With DFT (r2SCAN), we obtain for triclinic MnPd7Au4 (space group No. 2) a mean Bader basin volume (Mn) of 11.0 Å³, a mean Bader basin volume (Pd) of 15.6 Å³ and a mean Bader basin volume (Au) of 17.3 Å³.